DFT results

Task: estimate the r²SCAN result for the neutral sulfur self-interstitial (Sᵢ) in yttrium indium sulfide (Y₄InS₂) (P2₁/m) (28-atom simulation cell, with respect to the elemental phases).
Answer: formation energy -2.22 eV

Task: estimate the MACE-MPA-0 (machine-learned potential) result for intermetallic Ba₄Mg₃ (I4/mmm).
Answer: bulk modulus 15 GPa

Task: estimate the MVS result for germanium at the aluminum position (Ge_Al) in D03 Fe₃Al (sublattice concentration 1/8).
Answer: density of states within about 0.4 eV of the Fermi level 0.731 states/eV per atom, spin polarisation near the Fermi level -55.91 % and largest spin moment on one atom 2.739 μB

Task: estimate the GGA-PBEsol result for a neutral titanium-on-chromium antisite defect (Ti_Cr) in Ti₄CrCN₄ (R3̄m) (40-atom simulation cell, with respect to the elemental phases).
Answer: formation energy -2.55 eV

Task: estimate the r2SCAN+D4 result for the neutral barium vacancy (V_Ba) (next to 6 Ag and 1 Ga) in intermetallic Ba₄Ag₃Ga (Pmm2) (32-atom host supercell).
Answer: density of states within about 0.4 eV of the Fermi level 0.751 states/eV per atom

Q: What does HSE give for K₄H₃F(100) (I4/mmm) (5.5 Å slab)?
A: The surface energy is 0.14 J/m².

Task: estimate the PET-OMat-S (machine-learned potential) result for TaSiP(100) (P4/nmm) (8.5 Å slab).
Answer: surface energy 2.02 J/m²

Task: estimate the GGA-PBEsol result for yttrium scandium indium nitride (YScIn₂N₄) (P2₁/m).
Answer: elastic Debye temperature 553.9 K

Q: What does optB88-vdW give for Ta₂CN(112̄0) (P6̄m2) (4.5 Å slab) (remark: doubtful: it includes the strain energy of another functional's geometry)?
A: The surface energy is 3.17 J/m².

Q: What does PET-OMAD-S (machine-learned potential) give for YPt2Al (P63/mmc)?
A: The volume is 18.3 Å³ per atom.

Q: What does LDA give for intermetallic Fe₂Pd₃Pt₃ (Fmmm) (remark: not the ground state)?
A: The bulk modulus is 248 GPa.

Task: estimate the HSE result for intermetallic SrAgBi(112̄0) (P6₃mc) (7.3 Å slab).
Answer: computed band gap 0.38 eV

Q: What does MS-B86bl give for the (11-20) surface of NbAuAl (P-6m2) (13.1 Å film)?
A: The density of states within about 0.2 eV of the Fermi level is 0.572 states/eV per atom.

Q: What does GGA-PBEsol give for niobium vanadium silicide (Nb₂VSi₂) (P4/mbm)?
A: The lowest optical phonon at the zone centre (negative if imaginary) is 105.6 cm⁻¹.

Q: What does OFR2 give for the neutral tantalum vacancy (V_Ta) in intermetallic Sc₂TaRh₉ (P4/mmm) (48-atom simulation cell, with respect to the elemental phases) (remark: doubtful: it includes the strain energy of another functional's geometry)?
A: The formation energy is 4.75 eV.

Q: What does GGA-PBEsol give for a neutral rhodium-on-gallium antisite defect (Rh_Ga) (site 1 of 3) in intermetallic HfRh₄Ga₃ (P4/mmm) (32-atom host supercell)?
A: The density of states within about 0.4 eV of the Fermi level is 0.440 states/eV per atom.

Q: What does HSE give for silicon at the germanium position (Si_Ge) in strontium copper platinum germanide (SrCuPtGe₂) (I4̄m2) (sublattice concentration 1/10)?
A: The substitution energy is -0.17 eV.

Task: estimate the OFR2 result for a neutral hydrogen interstitial defect (Hᵢ) in strontium rhodium copper antimonide (Sr₂Rh₄CuSb₃) (P4̄m2) (30-atom host supercell).
Answer: density of states within about 0.4 eV of the Fermi level 0.635 states/eV per atom

Task: estimate the HSE result for a (110) film of Ta4Nb4Mo (about 14 Å thick (on the ordered crystal's own axes), with V for the outermost Nb).
Answer: computed band gap 0.00 eV

Task: estimate the HSE result for gallium at the indium position (Ga_In) (8-fold site) in intermetallic SrFe₂In₃ (Cmcm) (sublattice concentration 1/12) (remark: not the ground state).
Answer: density of states within about 0.4 eV of the Fermi level 0.333 states/eV per atom, spin polarisation near the Fermi level -31.18 %, net spin moment of the cell 22.83 μB and largest spin moment on one atom 3.062 μB

Q: What does HSE give for ordered Ga₀.₇₅Al₀.₂₅P (P1̄)?
A: The computed widest gap near the Fermi level is 1.318 eV and the computed gap between filled and empty levels is 1.318 eV.

Q: What does GGA-PBEsol give for Sc4InAl (P-6m2) (remark: without LO-TO splitting)?
A: The highest zone-center phonon is 285 cm⁻¹.

Q: What does HSE give for the (101) surface of hafnium manganese boride (Hf₂MnB₂) (P4/mbm) (7.3 Å slab)?
A: The computed band gap is 0.00 eV.

Q: What does LDA give for the (100) surface of cobalt platinum silicide (Co₂PtSi₂) (P4/mbm) (6.6 Å slab)?
A: The magnetic moment is 0.13 μB per atom.

Task: estimate the LDA result for Se₃S₅ (P1) (remark: doubtful).
Answer: hole mass (harmonic mean over directions) 0.913 m_e

Q: What does HSEsol give for the neutral silver vacancy (V_Ag) in potassium silver oxide (KAgO₂) (Pmmm) (32-atom host supercell) (remark: doubtful)?
A: The computed widest gap near the Fermi level is 0.783 eV.

Task: estimate the TM result for ordered PbS₀.₅Se₀.₅ (Cmmm) (remark: doubtful: it includes the strain energy of another functional's geometry).
Answer: formation energy -0.58 eV per atom

Task: estimate the HSE result for intermetallic Ni₅Cu(110) (P4/mmm) (6.9 Å slab) (remark: doubtful).
Answer: work function 4.22 eV

Q: What does HSEsol give for intermetallic Pd₈Au(100) (I4/mmm) (12.4 Å slab)?
A: The work function is 4.84 eV.

Q: What does HSE give for a neutral I vacancy in Cd4AsSe2I (I-42m) (32-atom cell, from the pure elements) (remark: doubtful: it includes the strain energy of another functional's geometry)?
A: The formation energy is 3.00 eV.

Task: estimate the vdW-DF-cx result for the (010) surface of calcium iridium boride (CaIr₂B₂) (Fddd) (4.6 Å slab) (remark: doubtful: it includes the strain energy of another functional's geometry).
Answer: surface energy 2.17 J/m²

Q: What does GGA-PBEsol give for intermetallic TaNbMnRu₃ (I4/mmm)?
A: The volume is 14.8 Å³ per atom.